Calculated properties

formula & symmetry & method & remark & result & lab value \\
\hline
Hg6S3Se2Te & P31m & PET-OMat-S (machine-learned potential) & - & elastic stiffness constant C$_{44}$ 11.90 GPa; ν$_{H}$ 0.354; longitudinal sound speed in the polycrystalline material 2.893 km/s; S-wave velocity of the polycrystalline material 1.375 km/s; elastic Debye temperature θ$_{D}$ 148.4 K & - \\
GaHf$_{4}$Si & I422 & MACE-MPA-0 (machine-learned potential) & - & elastic stiffness constant C$_{44}$ 90.31 GPa; ν$_{H}$ 0.277; longitudinal sound speed in the polycrystalline material 4.456 km/s; S-wave velocity of the polycrystalline material 2.475 km/s; elastic Debye temperature θ$_{D}$ 307.4 K & - \\
Hg5Se3Te2 & R3m & PET-OMAD-S (machine-learned potential) & - & elastic stiffness constant C$_{44}$ 10.17 GPa; ν$_{H}$ 0.377; longitudinal sound speed in the polycrystalline material 2.777 km/s; S-wave velocity of the polycrystalline material 1.232 km/s; elastic Debye temperature θ$_{D}$ 131.6 K & - \\
Ni$_{3}$Zr$_{5}$ & P4/mmm & EAM (force field) & - & elastic stiffness constant C$_{44}$ 71.57 GPa; ν$_{H}$ 0.327; longitudinal sound speed in the polycrystalline material 4.893 km/s; S-wave velocity of the polycrystalline material 2.479 km/s; elastic Debye temperature θ$_{D}$ 318.9 K & - \\
Sr$_{2}$SF$_{2}$ & I4/mmm & PBEsol & - & elastic stiffness constant C$_{44}$ 9.04 GPa; ω$_{max}$(Γ) of the simulation cell 332.8 cm^-1; ν$_{H}$ 0.335; longitudinal sound speed in the polycrystalline material 4.487 km/s; S-wave velocity of the polycrystalline material 2.235 km/s; elastic Debye temperature θ$_{D}$ 280.0 K & - \\
Sc4CS3 & I4/mmm & PET-OMAD-S (machine-learned potential) & - & elastic stiffness constant C$_{44}$ 50.88 GPa; ν$_{H}$ 0.223; longitudinal sound speed in the polycrystalline material 7.335 km/s; S-wave velocity of the polycrystalline material 4.380 km/s; elastic Debye temperature θ$_{D}$ 572.6 K & - \\
IrPdCuAl & F-43m & N12 & - & elastic stiffness constant C$_{44}$ 106.8 GPa; ν$_{H}$ 0.339; longitudinal sound speed in the polycrystalline material 4.958 km/s; S-wave velocity of the polycrystalline material 2.450 km/s; elastic Debye temperature θ$_{D}$ 345.6 K & - \\
AuAg$_{2}$MnS$_{4}$ & I-42m & MACE-MPA-0 (machine-learned potential) & doubtful: it relaxed to a cell whose proportions differ from the given one's by over 8% & elastic stiffness constant C$_{44}$ 14.25 GPa; ω$_{max}$(Γ) of the simulation cell 344.7 cm^-1; mixing energy relative to MnAg$_{3}$S$_{4}$ and MnAu$_{3}$S$_{4}$ in the I-42m structure -1.440 meV/atom; ν$_{H}$ 0.413; longitudinal sound speed in the polycrystalline material 3.644 km/s; S-wave velocity of the polycrystalline material 1.401 km/s & - \\
WAu2Ag & P4/mmm & PET-MAD-S 1.6 (machine-learned potential) & - & elastic stiffness constant C$_{44}$ 50.04 GPa; ν$_{H}$ 0.369; longitudinal sound speed in the polycrystalline material 3.422 km/s; S-wave velocity of the polycrystalline material 1.557 km/s; elastic Debye temperature θ$_{D}$ 203.4 K & - \\
Al$_{2}$InP$_{2}$Sb & I-4m2 & PET-OMat-S (machine-learned potential) & - & elastic stiffness constant C$_{44}$ 42.37 GPa; ν$_{H}$ 0.270; theoretical Vickers hardness (H$_{v}$, empirical model) 4.988 GPa; longitudinal sound speed in the polycrystalline material 5.241 km/s; S-wave velocity of the polycrystalline material 2.942 km/s; elastic Debye temperature θ$_{D}$ 330.9 K & - \\
SnCuNiMg & F-43m & BEEF-vdW & - & elastic stiffness constant C$_{44}$ 64.14 GPa; ν$_{H}$ 0.327; longitudinal sound speed in the polycrystalline material 4.448 km/s; S-wave velocity of the polycrystalline material 2.256 km/s; elastic Debye temperature θ$_{D}$ 300.4 K & - \\
Al$_{6}$Si$_{5}$ & R-3c & MACE-MPA-0 (machine-learned potential) & - & elastic stiffness constant C$_{44}$ 19.46 GPa; ν$_{H}$ 0.371; longitudinal sound speed in the polycrystalline material 6.558 km/s; S-wave velocity of the polycrystalline material 2.967 km/s; elastic Debye temperature θ$_{D}$ 371.3 K & - \\
Pd$_{3}$Sr$_{2}$Ge & R-3m & SevenNet-l3i5 (machine-learned potential) & - & elastic stiffness constant C$_{44}$ 14.29 GPa; ν$_{H}$ 0.369; longitudinal sound speed in the polycrystalline material 3.777 km/s; S-wave velocity of the polycrystalline material 1.718 km/s; elastic Debye temperature θ$_{D}$ 209.4 K & - \\
chalcopyrite copper thiogallate & - & r²SCAN & - & elastic stiffness constant C$_{44}$ 54.09 GPa; ω$_{max}$(Γ) of the simulation cell 360.4 cm^-1; ν$_{H}$ 0.306; longitudinal sound speed in the polycrystalline material 5.589 km/s; S-wave velocity of the polycrystalline material 2.957 km/s; elastic Debye temperature θ$_{D}$ 371.5 K & Debye temperature 356 K (limit T to 0 K) \\
HfV3C2N2 & P3m1 & MACE-MPA-0 (machine-learned potential) & - & elastic stiffness constant C$_{44}$ 23.84 GPa; ν$_{H}$ 0.388; longitudinal sound speed in the polycrystalline material 6.646 km/s; S-wave velocity of the polycrystalline material 2.839 km/s; elastic Debye temperature θ$_{D}$ 443.0 K & - \\
Al$_{3}$Ni$_{2}$Rh & P4/mmm & PET-OMat-S (machine-learned potential) & - & elastic stiffness constant C$_{44}$ 113.7 GPa; ν$_{H}$ 0.298; longitudinal sound speed in the polycrystalline material 6.397 km/s; S-wave velocity of the polycrystalline material 3.429 km/s; elastic Debye temperature θ$_{D}$ 490.4 K & - \\
ScYAs & P4/nmm & PET-MAD-S 1.6 (machine-learned potential) & - & elastic stiffness constant C$_{44}$ 62.00 GPa; ν$_{H}$ 0.201; longitudinal sound speed in the polycrystalline material 5.447 km/s; S-wave velocity of the polycrystalline material 3.333 km/s; elastic Debye temperature θ$_{D}$ 388.8 K & - \\
ZnYMgCa & P4mm & PET-OMat-S (machine-learned potential) & doubtful: it relaxed to a cell whose proportions differ from the given one's by over 8% & elastic stiffness constant C$_{44}$ 29.80 GPa; ν$_{H}$ 0.255; longitudinal sound speed in the polycrystalline material 4.287 km/s; S-wave velocity of the polycrystalline material 2.458 km/s; elastic Debye temperature θ$_{D}$ 272.7 K & - \\
VZrHf$_{2}$N$_{4}$ & P4mm & PET-OMat-S (machine-learned potential) & not the ground state & elastic stiffness constant C$_{44}$ 92.14 GPa; ν$_{H}$ 0.273; longitudinal sound speed in the polycrystalline material 6.362 km/s; S-wave velocity of the polycrystalline material 3.557 km/s; elastic Debye temperature θ$_{D}$ 525.7 K & - \\
ordered Mg$_{0.25}$Hg$_{0.5}$Zn$_{0.25}$Te & R3m & PBEsol & - & elastic stiffness constant C$_{44}$ 12.65 GPa; ν$_{H}$ 0.344; longitudinal sound speed in the polycrystalline material 3.092 km/s; S-wave velocity of the polycrystalline material 1.509 km/s; elastic Debye temperature θ$_{D}$ 158.1 K & - \\
CuGa2S4 & I-4 & MACE-MPA-0 (machine-learned potential) & - & elastic stiffness constant C$_{44}$ 29.70 GPa; ν$_{H}$ 0.281; longitudinal sound speed in the polycrystalline material 4.130 km/s; S-wave velocity of the polycrystalline material 2.281 km/s; elastic Debye temperature θ$_{D}$ 275.7 K & - \\
CaScTaCu2 & I-4m2 & PBEsol & - & elastic stiffness constant C$_{44}$ 29.61 GPa; ν$_{H}$ 0.391; longitudinal sound speed in the polycrystalline material 4.044 km/s; S-wave velocity of the polycrystalline material 1.711 km/s; elastic Debye temperature θ$_{D}$ 213.5 K & - \\
gallium orthovanadate & I-4 & PET-MAD-S 1.6 (machine-learned potential) & - & elastic stiffness constant C$_{44}$ 7.75 GPa; ν$_{H}$ 0.073 & - \\
ordered Ga$_{0.6}$Al$_{0.4}$As$_{0.4}$Sb$_{0.6}$ & R3m & SevenNet-0 (machine-learned potential) & - & elastic stiffness constant C$_{44}$ 17.34 GPa; ν$_{H}$ 0.323; theoretical Vickers hardness (H$_{v}$, empirical model) 2.951 GPa; longitudinal sound speed in the polycrystalline material 3.969 km/s; S-wave velocity of the polycrystalline material 2.030 km/s; elastic Debye temperature θ$_{D}$ 225.0 K & - \\
Ga$_{2}$AgLiTe$_{4}$ & I-4 & MACE-MPA-0 (machine-learned potential) & - & elastic stiffness constant C$_{44}$ 18.74 GPa; ν$_{H}$ 0.308; longitudinal sound speed in the polycrystalline material 3.046 km/s; S-wave velocity of the polycrystalline material 1.604 km/s; elastic Debye temperature θ$_{D}$ 169.7 K & - \\
BaLi$_{2}$P$_{2}$ & I4/mmm & PBEsol & - & elastic stiffness constant C$_{44}$ 49.69 GPa; ν$_{H}$ 0.155; longitudinal sound speed in the polycrystalline material 5.330 km/s; S-wave velocity of the polycrystalline material 3.407 km/s; elastic Debye temperature θ$_{D}$ 416.0 K & - \\
AuNa$_{3}$I$_{2}$ & I4/mmm & PET-MAD-S 1.6 (machine-learned potential) & - & elastic stiffness constant C$_{44}$ 6.53 GPa; ν$_{H}$ 0.273; longitudinal sound speed in the polycrystalline material 2.612 km/s; S-wave velocity of the polycrystalline material 1.459 km/s; elastic Debye temperature θ$_{D}$ 153.8 K & - \\
Mg4IrRhGe2 & P-6m2 & MACE-MPA-0 (machine-learned potential) & - & elastic stiffness constant C$_{44}$ 51.58 GPa; ν$_{H}$ 0.280; longitudinal sound speed in the polycrystalline material 5.014 km/s; S-wave velocity of the polycrystalline material 2.770 km/s; elastic Debye temperature θ$_{D}$ 353.3 K & - \\
In$_{2}$MgSiO$_{6}$ & R-3 & PBE0 & - & elastic stiffness constant C$_{44}$ 85.13 GPa; ω$_{max}$(Γ) of the simulation cell 751.0 cm^-1; ν$_{H}$ 0.242; longitudinal sound speed in the polycrystalline material 6.927 km/s; S-wave velocity of the polycrystalline material 4.040 km/s; elastic Debye temperature θ$_{D}$ 615.5 K & - \\
ordered Zn$_{0.5}$Hg$_{0.5}$S & I-42d & optB88-vdW & - & elastic stiffness constant C$_{44}$ 28.22 GPa; ω$_{max}$(Γ) of the simulation cell 304.2 cm^-1; ν$_{H}$ 0.347; longitudinal sound speed in the polycrystalline material 3.909 km/s; S-wave velocity of the polycrystalline material 1.894 km/s; elastic Debye temperature θ$_{D}$ 221.3 K & - \\
ordered Ba$_{0.5}$Sr$_{0.5}$F & R-3m & SOGGA & - & elastic stiffness constant C$_{44}$ 16.84 GPa; ν$_{H}$ 0.311; longitudinal sound speed in the polycrystalline material 3.856 km/s; S-wave velocity of the polycrystalline material 2.021 km/s; elastic Debye temperature θ$_{D}$ 223.4 K & - \\
Al$_{9}$Y$_{2}$La & R-3m & SevenNet-l3i5 (machine-learned potential) & - & elastic stiffness constant C$_{44}$ 20.48 GPa; ν$_{H}$ 0.370; longitudinal sound speed in the polycrystalline material 5.084 km/s; S-wave velocity of the polycrystalline material 2.309 km/s; elastic Debye temperature θ$_{D}$ 284.1 K & - \\